First-principles data

Q: What does HSE12s+SOC give for Pt2B (P63/mmc)?
A: The electronic density of states near the Fermi level (within about 0.4 eV) is 0.394 states/eV per atom.

Task: estimate the HSE06 hybrid DFT result for a (001) film of Li2CuSn2 (about 10 Å thick, with Zn for the outermost Li) (remark: doubtful).
Answer: electronic density of states near the Fermi level (within about 0.2 eV) 0.424 states/eV per atom

Task: estimate the r2SCAN meta-GGA result for a (110) film of Zr3Ag5 (around 7 angstroms thick, outermost silver swapped out for gold).
Answer: work function φ 4.26 eV

Q: What does DFT (PBEsol) give for MnIr2Ni6 (P-1) (remark: not the ground state)?
A: The lowest optical-branch frequency at the BZ center (negative for an imaginary mode) is 121.3 1/cm.

Q: What does BEEF-vdW give for the (11-20) face of YAlCO (P63mc) (5.1 Å thick film)?
A: The electron affinity χ is 3.00 eV.

Task: estimate the MACE-MPA-0+D3(BJ) (machine-learned potential) result for Sn2LaBi3Pb2O12 (R3).
Answer: arithmetic mean of the Voigt and Reuss shear moduli 27.04 GPa, VRH-averaged elastic modulus E 71.23 GPa, elastic constant C11 146.4 GPa, elastic constant C12 90.40 GPa, elastic constant C13 40.22 GPa and elastic constant C33 55.45 GPa

Task: estimate the DFT (PBEsol) result for YRuSn3 (I4mm).
Answer: elastic constant C33 126.4 GPa, elastic constant C44 6.14 GPa, Voigt-Reuss-Hill Poisson ratio ν_VRH 0.420, longitudinal wave velocity of the polycrystalline aggregate 3.765 km/s, speed of sound (shear waves, polycrystal) 1.398 km/s and Debye characteristic temperature from elastic data 164.3 K

Task: estimate the MS1 result for Ga4Al4AsPSb6 (Cm).
Answer: electronic density of states near the Fermi level (within about 0.4 eV) 0.045 states/eV per atom

Task: estimate the DFT (PBEsol) result for ScSeS (P-1).
Answer: E_f -1.55 eV per atom

Q: What does HSE06 hybrid DFT give for a (001) film of Y2Pt6Al (thickness ≈ 12 Å, indices referred to the ordered cell, Pd substituted for the outermost Pt)?
A: The calculated bandgap energy is 0.00 eV.

Q: What does rVV10 give for a neutral Se_Pt center (next to 6 Se) in SnPt2SSe5 (P3m1) (36 atoms/cell)?
A: The electronic density of states near the Fermi level (within about 0.4 eV) is 0.208 states/eV per atom.

Q: What does r2SCAN meta-GGA give for a Li_Mg center in Sr2MgIr4Ge3 (P-4m2) (1 in every 4 substituted)?
A: The unit cell dimension a is 4.225 angstrom, the cell parameter along the c axis is 10.54 angstrom, the ⟨d_NN⟩ (dopant site, 4-fold coordination) is 2.538 angstrom and the ΔV/V (per-atom volumes) is -0.746 %.

Q: What does HSE06 hybrid DFT give for TiVO4 (P-1) (remark: doubtful)?
A: The calculated largest E_g near the Fermi energy is 2.710 eV.

Q: What does DFT (PBEsol) give for Co2RuNiCu3 (Amm2)?
A: The calculated bandgap energy is 0.00 eV.

Task: estimate the r2SCAN meta-GGA result for the (100) face of Ca2AsH (P4/nmm) (4.4 Å thick film).
Answer: valence band maximum below the vacuum level 3.72 eV

Q: What does r2SCAN meta-GGA give for a neutral N_i center in elemental rhodium (Fm-3m) (27-atom cell, chemical potentials of the pure elements)?
A: The energy of formation is 1.76 eV.